Simulation summary

OH-terminated amorphous InGaZnO<sub>4</sub> (6.9 OH nm⁻²), Cl atom (bonded to Ga of the surface) of reacted MoO2Cl2 (split into ClMoO2 (on O) and Cl (on Ga)), coverage = 0.86/nm2
functional: PBEsol ΔSCF on r2SCAN+rVV10 geometries
remark: not checked against measurements; one small patch, and a learned potential made the glass; the surface is metastable, as it has a lower form; other products may be lower
Cl 2p3/2 binding energy shift relative to Cl bonded to Mo in gas-phase MoO<sub>2</sub>Cl<sub>2</sub>: -3.13 eV

a-Zr<sub>2</sub>Al<sub>2</sub>O<sub>7</sub>, reaction Zr-O + H2O → Zr-OH + H-O of one molecule with one Zr-O bond, for one 2.23 Å Zr–O bond chosen for its low-energy transition state, attacked Zr coordinated by 7 O, leaving O by 3 Zr, Zr–O–Zr angles 87° and 146° to that bond
functional: rev-vdW-DF2 on r2SCAN+rVV10 geometries
remark: the same calculation in r2SCAN+rVV10 missed its lab check on reaction energies; a learned potential made the glass; other bonds change too; the search is unsure in glasses with a metal; the molecule falls apart with no barrier
net reaction energy E<sub>rxn</sub> (reference: molecule in vacuum and empty glass matrix, negative values favorable): -0.80 eV

RuO(CH<sub>2</sub>CHCHCH<sub>2</sub>)* on Ru(0001)
functional: rev-vdW-DF2
d<sub>min</sub>(Ru_ads-Ru_surf): 2.35 angstrom
shortest C-Ru distance (adsorbate C, surface Ru): 2.16 angstrom
shortest H-Ru distance (adsorbate H, surface Ru): 2.01 angstrom
shortest O-Ru distance (adsorbate O, surface Ru): 1.98 angstrom
maximum C-C bond length within the adsorbate: 1.47 angstrom
length of the Ru–C bond in the adsorbed state: 2.09 angstrom

argutite (GeO<sub>2</sub>), point defect N<sub>O</sub>, charge q = 0, spin moment 1 μ<sub>B</sub>, n<sub>def</sub> = 1×10²⁰ cm⁻³, orientationally averaged
functional: PBEsol (partly with r2SCAN force constants) + T-matrix and Boltzmann transport
remark: the same calculation in r2SCAN missed its lab check; leaves out scattering by the defect's spin or reorientation
κ<sub>lat</sub> at 300 K with the defects modeled as pure mass disorder: 44.9 W/(m K)
lattice thermal conductivity at 300 K with defect scattering from force-constant changes only: 43.4 W/(m K)

amorphous oxide of In and Zn in the atomic ratio 5:1, O atom (bonded to 3 In at 2.08 to 2.13 Å), non-defective cell, melt-quench realization 2
functional: HSE06 on r2SCAN geometries
remark: such values missed their lab check; a learned potential made the glass
¹⁷O quadrupolar coupling constant C_Q: 4.48 MHz

gas-phase dissociative electron attachment e⁻ + Hhfac → CF3C(OH)CHCO⁻ (rearranged) + CF3, parent molecule: hexafluoroacetylacetone (enol)
functional: B2GP-PLYP-D3(BJ)//ωB97X-D3(BJ)
remark: not checked against measurements
thermodynamic threshold (T = 0 K): 0.08 eV

Pbcn HfO<sub>2</sub> (111) slab in vacuum (3 cation layers), 4.9 x 5.7 x 5.2 Å reference cell for hkl, uncovered surfaces
functional: r2SCAN+rVV10
remark: not checked against measurements; it may have no barrier to the lower form; only metastable
layer-averaged cation Bader charge (cation layer 1 from the surface, mean of top and bottom): 2.61 e
layer-averaged cation Bader charge (cation layer 2 from the surface, mean of top and bottom): 2.66 e

(0001) face of graphite, one impact of a neutral 42 eV Ar atom, incident along the normal, aimed at a point 0.1 Å from the middle of the widest gap between the top atoms, on a line that passes 1.32 Å from C at the top and 1.36 Å from C at the top, slab at 0 K
functional: r2SCAN molecular dynamics
remark: the total energy wasn't well conserved; one trajectory, not a mean
largest kinetic energy acquired by a recoiling C atom of the target: 3.32 eV

Mg_i in amorphous MgAl<sub>2</sub>O<sub>4</sub>, charge q = +2, average of all cells
functional: HSE06 on r2SCAN geometries
remark: not checked against measurements; a learned potential made the glass
overall barrier to travel 10 Å from the most stable position: 1.90 eV

DMAC on Si(111) with every top-layer Si atom capped by one Cl, not dissociated, surface concentration 0.87E14 cm-2
functional: HSE06-D3//r2SCAN+rVV10
remark: not checked against measurements
adsorption energy relative to half a free dimethylaluminum chloride molecule, [AlMe2Cl]2: 0.28 eV

a-Si<sub>3</sub>N<sub>4</sub> with an areal density of 4.3 per nm² for NH<sub>2</sub> and 4.3 per nm² for NH, reaction [C2H4S2]H* + HfCl4 → [C2H4S2]HfCl3* + HCl at a full inhibitor layer of 1,2-ethanedithiol (bound by ethanedithiol + NH2* → C2H5S2* + NH3; 3.4 per nm²), A = 1.16 nm², P = 10 Pa
functional: transition-state theory on optB88-vdW//r2SCAN+rVV10
remark: not checked against measurements; its edge-sharing tetrahedra may be unusually reactive; one patch of a glass that a learned potential made; the reference layer relaxed to a lower form; the slab has a lower form; with estimated vibrations
Arrhenius activation energy referenced to the adsorbed state at 250 °C: 1.05 eV
lg(k/s⁻¹) for the reaction starting from the adsorbed state, 250 °C: 3.0
log10 k<sub>r</sub> (reverse reaction, k<sub>r</sub> in s⁻¹) at 250 °C: 12.4
log10 of the reactive uptake coefficient at 250 °C: -3.1

tungsten (110) surface with adsorbed CH, lateral cell area: 1.14 nm²
functional: rev-vdW-DF2
average formation energy per adsorbate with respect to CH<sub>4</sub> and H<sub>2</sub> gases, 0.9 adsorbates/nm²: -0.11 eV
average formation energy per adsorbate with respect to CH<sub>4</sub> and H<sub>2</sub> gases, 3.5 adsorbates/nm²: -0.20 eV
average formation energy per adsorbate with respect to CH<sub>4</sub> and H<sub>2</sub> gases, 5.3 adsorbates/nm²: 0.05 eV
average formation energy per adsorbate with respect to CH<sub>4</sub> and H<sub>2</sub> gases, 7.0 adsorbates/nm²: 0.18 eV
average formation energy per adsorbate with respect to CH<sub>4</sub> and H<sub>2</sub> gases, 8.8 adsorbates/nm²: 0.31 eV
average formation energy per adsorbate with respect to CH<sub>4</sub> and H<sub>2</sub> gases, 10.5 adsorbates/nm²: 0.41 eV